DFT results

ZrHf2CN2 (10-10) (space group No. 164), 5.6 Å thin film by PBEsol → work function 3.84 eV
W2Ta (001) (space group No. 69), 20.3 Å thin film by PBE → work function 4.90 eV
VTaN2 (11-20) (space group No. 187), 7.1 Å thin film by r²SCAN (remark: doubtful) → work function 4.14 eV
TaZrHfSe6, neutral vacant Se site (next to 1 Hf and 2 Zr) in a sheet, 27-atom host supercell by r²SCAN (remark: doubtful) → work function 5.03 eV
Cu2NbTi (100) (space group No. 10), 4.8 Å thin film by r²SCAN → work function 4.04 eV
Sn3CdO4, Al dopant on a Sn site (site 1 of 2) in a sheet, 16.7% Al-doped by r²SCAN (remark: doubtful) → work function 4.54 eV
WCoP (001) (space group No. 62), 13.4 Å thin film by r²SCAN → work function 4.33 eV
AuNi2Ir (110) (space group No. 47), 6.5 Å thin film by PBEsol → work function 5.34 eV
GaInSSe, neutral vacant Ga site in a sheet, 36-atom host supercell by r²SCAN (remark: doubtful) → work function 5.91 eV
Pt3Au (space group Pm-3m), (111) surface, 11.6 Å film by PBE → work function 5.61 eV
AlIn2P2Sb (11-20) (space group No. 164), 5.7 Å thin film by r²SCAN → work function 4.48 eV
ZrLaBr2 (space group No. 160), two-dimensional structure, 3 monolayers by PBE+D3(BJ) (remark: doubtful) → work function 4.18 eV
L10 FeNi (110) (space group No. 123), 5.2 Å thin film by PBEsol → work function 4.76 eV
InAg3 (100) (space group No. 12), 5.0 Å thin film by PBE → work function 4.36 eV
C, N substituting for C in a sheet, 1 in 32 by r²SCAN → work function 3.49 eV
Fe2Co (space group Fmmm), (100) surface, 4.2 Å film by PBEsol → work function 3.96 eV
Co2NiSi6 (space group Immm), (100) surface, 5.7 Å film by PBE → work function 4.88 eV
NaHg (space group Cmcm), (001) surface, 10.7 Å film by r²SCAN → work function 2.85 eV
MnFeNi2 (space group Pmmm), (110) surface, 6.3 Å film by PBE → work function 4.59 eV
B20 ruthenium monosilicide (001), 16.6 Å thin film by r2SCAN+D3(BJ)-ATM → work function 4.67 eV
molybdenum(IV) selenide, P dopant on a Se site in a sheet, 12.5% P-doped by HSE03 → work function 5.54 eV
iron monoboride, (001)-cut slab, about 7 Å thick, with phosphorus in place of the outermost boron by PBEsol → work function 4.98 eV
MoW2 (100) (space group No. 12), 4.8 Å thin film by r²SCAN → work function 4.05 eV
PtMg2Li (110) (space group No. 225), 6.8 Å thin film by PBEsol → work function 3.87 eV